Simulation summary

1. lone Bi adatom at a square-microfaceted A step on Al(111): RPBE energy change for attachment to the step from the lower terrace, relative to the terrace site -0.266 eV
2. bare W(110), N atom (bonded to H, C and N, and to W of the surface) of intact adsorbed benzotriazole, coverage 0.88 per nm²: r2SCAN ΔSCF on r2SCAN+rVV10 geometries (remark: its lab check passed, but had no case like this) N 1s binding energy (referenced to the Fermi level, calibrated to one measured line) 400.54 eV
3. restructured a-InGaZnO4 with OH groups after adsorption of 6.9 HCl molecules per nm², simulation cell with a 1.16 nm² cross-section parallel to the surface: RPBE//r2SCAN+rVV10 (remark: a rebuilt layer, which a real surface needn't reach; one patch of a glass that a learned potential made) change in vacuum level on surface modification, aligned to the potential in the slab interior 1.71 eV
4. bare tetragonal SrTiO3(001), TiO2-ended, ordered monolayer of the amine C6H7N (R-NH2 → RNH2*, R = phenyl): BEEF-vdW on rev-vdW-DF2 geometries (remark: not checked against measurements; a small difference, which magnifies errors; at one density or more, not every molecule is bonded to the surface) grafting energy per additional molecule between grafting densities of 3.30 and 4.95 nm⁻² (negative = favourable) -0.4 eV
5. amorphous Ga2O3, Ga atom (bonded to 5 O; 3.07 Å from the defect) at an O vacancy (charge +2; the missing O was bonded to 3 Ga; nearest metals Ga at 2.4 Å, Ga at 2.5 Å, Ga at 2.7 Å, Ga at 3.1 Å and Ga at 3.7 Å): r²SCAN (remark: not checked against measurements; a learned potential made the glass; includes a lasting rearrangement of the glass; without the cell's charged background, about 0.2 eV higher per unit of positive charge; with the core hole its sign may differ) initial-state Ga 1s core-level shift (CLS) from the mean Ga binding energy in the defect-free film 0.33 eV, Ga 1s binding energy shift without final-state effects, relative to the same atom in the absence of the defect 0.35 eV
6. HfSiO4 in I41/amd, Ti on Hf's site next to a vacancy of O, charge -2, spin 1, about Cs symmetry, nucleus: O with 1 Si at 1.61 Å, 1 Hf at 2.17 Å and 1 Ti at 2.21 Å, 2.21 Å from the atom with the most spin, mean of 2 alike: PBEsol on HSE06 geometries isotropic hyperfine parameter a for ¹⁷O 3.28 MHz, ¹⁷O dipolar hyperfine coupling T (A∥ = a_iso + 2T) -0.67 MHz, ¹⁷O nuclear quadrupole coupling e²Qq/h -2.69 MHz, Voronoi spin population of the atom 0.024 electrons
7. Nb in Im-3m, Rh on Nb's site: r²SCAN Bader charge on Rh -1.51 e, μ(Rh) 0 μB, Ω_rel -5.3 Å^3, shortest Rh-Nb interatomic distance 2.83 Å
8. one excess Co atom in hydrogenated a-SiCN at 21 at.% H, charge state 0, ground-state site in each structural model, averaged over models: r²SCAN (remark: this method missed its lab check; the glass is a bond-switching model; the guest binds to a flaw of the glass in some cells) d_min(Co–X), X = any neighbouring atom 1.88 Å
9. rutile TiO2 with 2 Ga for Ti and 1 O vacancy in 8 formula units, lowest arrangement found, (110) film clamped to the lattice of RuO2, space group P1, the ideal rutile cell's axes a ≤ b: PBEsol (remark: not checked against measurements; for one orientation of the dopants; the film keeps a shear from its dopants' order) cell parameter a 4.496 Å, lattice parameter b 4.507 Å, c 3.094 Å
10. monoclinic zirconia, Y_{Zr}–La_{Zr} center, lowest-energy configuration for each charge state: r²SCAN (remark: the pair may not be bound; not checked against measurements) relaxation volume (charge state -2, electron reservoir at the VBM) 21.7 Å^3, relaxation volume in charge state -2 with the Fermi level at the conduction band minimum 21.5 Å^3, ∂E^f/∂ε_biax, (001) plane, tensile ε > 0, q = -2, E_F = VBM -391 meV/%, rate of change of formation energy with axial tensile strain, stress applied along [100] only, charge -2, electron chemical potential at the valence band maximum -172 meV/%
11. Ru (ruthenium) in P63/mmc, #194, ordered substitutional alloy with Se occupying 1/16 of the Ru sites, neutral Ru15Se cell of symmetry Pm, in tension along [0001], other stresses relaxed: RPBE (remark: the cell distorts with no load, and only one orientation of that was followed) true stress at 1% tensile strain 3.66 GPa, true stress at 2.5% tensile strain 9.00 GPa, true stress at 5% tensile strain 16.9 GPa, true stress at 7.5% tensile strain 22.9 GPa, true stress at 8.8% tensile strain 24.8 GPa, true stress at 10% tensile strain 25.9 GPa
12. the gas-phase dissociation TeMe(NEt2) → TeMe + NEt2: PBE0-D3(BJ)//ωB97X-D3(BJ) (remark: not checked against measurements) dissociation energy at 0 K 1.59 eV
13. hydroxylated (1-102)-oriented α-Al2O3 slab with 4.1 singly coordinated and 4.1 bridging OH groups per nm², surface Al atom (bonded to 5 O, and to Cl of the adsorbate; 1.6 Å below the adsorbate-free surface's top heavy atom) beside reacted SiH2Cl2 (split into ClH2Si (on O) and Cl (on Al)), coverage 0.82 × 10¹⁴ cm⁻²: PBEsol ΔSCF on r2SCAN+rVV10 geometries (remark: its lab check passed, but had no case like this; its calibration, in a metal, may not carry over; other products may be lower) Al 2p3/2 core ionization energy (relative to the vacuum level of the surface with no adsorbate, calibrated using one experimental peak) 78.99 eV
14. amorphous In-Ga oxide (In:Ga = 1:1), O atom (neighbours In at 2.01 Å (which has 5 O), In at 2.04 Å (5 O), In at 2.22 Å (6 O)), defect-free, quenched sample 7, 1 eV broadening, energy scale calibrated to ZnO's measured peak: LAK with a full core hole on r2SCAN geometries (remark: not checked against measurements; a learned potential made the glass) σ_peak (O K-edge absorption, 1st of 3 peaks) 0.78 Mb, cross section at the 2nd of 3 maxima in the O K-edge NEXAFS 0.68 Mb, absolute height of the 3rd of 3 oxygen K-edge absorption peaks 0.45 Mb
15. amorphous multicomponent oxide with In, Ga and Zn cations in a mole ratio of 1:3:6, O atom (bonded to 1 Ga and 2 Zn at 1.80 to 1.99 Å), no defects, quench #7: LAK on r2SCAN geometries (remark: such values missed their lab check; a learned potential made the glass) ¹⁷O C_Q 3.33 MHz
16. Hf (hafnium) in P63/mmc, #194, vanadium diffusion via vacancies, Hf-site substitutional–vacancy pair, vacancy also on the Hf site: r²SCAN (remark: not checked against measurements) E_m in the (001) plane 0.74 eV, upper bound on the barrier to 3D long-range migration, E_m 0.75 eV, maximum saddle-point energy of the dopant-moving jumps, with the lowest dopant–vacancy pair as zero 0.74 eV, solute–vacancy binding energy (positive = attractive) 0.06 eV
17. clean Ge(001)-2×1, reaction AsCl3(g) → AsCl2* + Cl* (dissociative adsorption; the two halves go to the two atoms of one dimer) at whichever two nearby dimer atoms give the lowest path (bare Ge and bare Ge), 2.56 nm² cell: RPBE//r2SCAN+rVV10 (remark: r2SCAN+rVV10 missed its lab check on barriers) ΔE‡ (from the adsorbed state) 0.07 eV, ΔE_TS with reactants at infinite separation as reference 0.17 eV, energy barrier of the reverse step 1.46 eV, effective energy barrier (largest climb from any state to any later state on the path) 0.17 eV
18. tungstenite (tungsten disulfide) in P63/mmc, #194, H_{i}, total spin moment of 1 μB in the 0 charge state and 0 μB in the -1 charge state: DD-r2SCAN (remark: such values missed their lab check) Franck–Condon relaxation energy in charge state 0 after a vertical transition from charge state -1 0.10 eV, Huang–Rhys factor S for relaxation in charge state 0 from the geometry of charge state -1 4.9, accepting-mode phonon energy ħΩ for charge state 0, along the 0/-1 configuration coordinate 21 meV, Franck–Condon relaxation energy in charge state -1 after a vertical transition from charge state 0 0.12 eV, Huang–Rhys factor S for relaxation in charge state -1 from the geometry of charge state 0 5.1, accepting-mode phonon energy ħΩ for charge state -1, along the 0/-1 configuration coordinate 23 meV
19. H_i in a-In-Ge-O (In:Ge = 5:1), charge state q = +1, hydroxyl with r(O–In) = 2.28, 2.29, 2.35 Å and r(H···O) = 2.22 Å to the next O: r²SCAN (remark: a learned potential made the glass; this method's wavenumbers just missed their lab check) harmonic vibrational frequency of the O-H stretch 3630 cm⁻¹, oxygen–hydrogen bond length 0.973 Å, Bader charge of H 0.59 e
20. A-type lanthanum oxide, Ge_{La}–Ge_{La} center, charge +1, spin 1/2, about C1 symmetry, nucleus: La with 7 O at 2.31 to 3.03 Å, 4.89 Å from the atom with the most spin: HSE06 (remark: this charge is never the stable one) Voronoi spin population of the atom 0.004 electrons, p-projected spin magnetization within the atom's PAW sphere 0.001 electrons, N_d↑ − N_d↓ in the atom's PAW sphere 0.001 electrons
21. an O vacancy near the interface of amorphous Al2O3 on SnO(001), 6.1 Å into the amorphous Al2O3 from interface 2, at a site bonded to 3 Al: r2SCAN+rVV10 (remark: one site in one model; one charge is only metastable; a lower structure may be missing; the same calculation in HSE06 missed its lab check) +2/+1 CTL relative to the SnO VBM 0.94 eV
22. 4H-silicon carbide, F_{i}–C_{Si} center, hexagonal Si site, spin moment 0 μB in charge state +1 and 1 μB in charge state 0: HSE06 (remark: one charge is never the lowest (negative U); such values missed their lab check) Franck–Condon relaxation energy in charge state +1 after a vertical transition from charge state 0 0.58 eV, Huang–Rhys factor S for relaxation in charge state +1 from the geometry of charge state 0 11, accepting-mode phonon energy ħΩ for charge state +1, along the +1/0 configuration coordinate 50 meV, Franck–Condon relaxation energy in charge state 0 after a vertical transition from charge state +1 0.65 eV, Huang–Rhys factor S for relaxation in charge state 0 from the geometry of charge state +1 9.7, accepting-mode phonon energy ħΩ for charge state 0, along the +1/0 configuration coordinate 63 meV
23. N3≡Ga• dangling bond near the Al2O3/Al0.25Ga0.75N(0001) interface, 0.9 Å into the Al0.25Ga0.75N from interface 1, the Ga face, (0001), of Al0.25Ga0.75N against Al2O3, total charge 0, reaction: among the atoms of Ga-F + H2O, a step that breaks Ga-F, O-Al, Al-F and O-H and forms O-H, Al-O and Al-F: HSE06 (remark: one path at one site in one model; the reactants have a lower arrangement; not checked against measurements) energy of reaction (final minus initial state) -0.22 eV
24. homogeneous gas-phase protolytic reaction between SiF4 and CH3CH2OH producing SiF3OCH2CH3 and HF: transition-state theory with Eckart tunneling on PBE0-D3(BJ)//ωB97X-D3(BJ) (remark: the same calculation in ωB97M-V missed its lab check on rates) log10 k at 100 °C (high-pressure limit, k in cm³ molecule⁻¹ s⁻¹) -23.9, log10 k at 200 °C (high-pressure limit, k in cm³ molecule⁻¹ s⁻¹) -21.9, log10 k at 300 °C (high-pressure limit, k in cm³ molecule⁻¹ s⁻¹) -20.6, log10 k at 400 °C (high-pressure limit, k in cm³ molecule⁻¹ s⁻¹) -19.6